{"compound": "aqueous cleavage of the Si-O bond of Si(CH3)3-OSiH3 (a cluster model of a low-k organosilicate) by water (helped by NH4⁺)", "system": "3 additional explicit water molecules, 1 M etchant, direct pathway without adduct formation", "method": "r²SCAN-D4/SMD//B3LYP-D4", "remark": "this method missed its lab check; the change with temperature is unreliable", "log10 of the Eyring rate constant per bond (s⁻¹) at 80 °C and 1 M etchant": -6.1}
{"compound": "aqueous-phase oxidation of GeH(OH)2-SiH3 (a model cluster for SiGe) with H2O2 at the Ge-Si bond", "system": "3 extra explicit H2O, [etchant] = 1 M, multistep oxidation pathway", "method": "r²SCAN-D4/SMD//B3LYP-D4", "remark": "this method missed its lab check; the change with temperature is unreliable; ωB97M-V's barriers for Ge and SiGe are far above those from measured etch rates", "log10 of the Eyring rate constant per bond (s⁻¹) at 80 °C and 1 M etchant": 0.7}
{"compound": "the aqueous cleavage of the Ge-Si bond of GeH(OH)2-SiH3 (a cluster model of SiGe) by F⁻", "system": "3 further explicit waters, etchant at 1 mol/L, associative path", "method": "r²SCAN-D4/SMD//B3LYP-D4", "remark": "this method missed its lab check; the change with temperature is unreliable; ωB97M-V's barriers for Ge and SiGe are far above those from measured etch rates", "log10 of the Eyring rate constant per bond (s⁻¹) at 80 °C and 1 M etchant": -7.1}
{"compound": "acidic Hf–N hydrolysis of Hf(OH)3-NH2 (oxidized Hf nitride surface cluster) with H3O⁺(aq)", "system": "extra explicit H2O: 3, etchant: 1 mol/L, reaction type: hydrolysis", "method": "PBE0-D3(BJ)/SMD//B3LYP-D4", "remark": "this method missed its lab check; the change with temperature is unreliable; the metal has fewer neighbors than in many solids, so may react far more easily than its film; the metal may hold too few waters; ωB97M-V's barriers on metals are below measured ones", "log10 of the Eyring rate constant per bond (s⁻¹) at 80 °C and 1 M etchant": 5.9, "log10 of the Eyring rate constant per bond (s⁻¹) at 160 °C and 1 M etchant": 7.3}